crystal	system	functional	remark	fraction of the conduction band edge state on titanium [%]	conduction band edge spin splitting (minority minus majority) [eV]
Zn2SnO4 (P4122), with 6.25% of Zn replaced by Ti (1.5 × 10^21 cm^-3)	charge-neutral periodic doping, site bonded to 6 oxygen atoms, cell fixed to the undoped r2SCAN lattice, dopant site symmetry 2, no spin-orbit interaction	DFT (r2SCAN)	not checked against measurements	1.0	0.014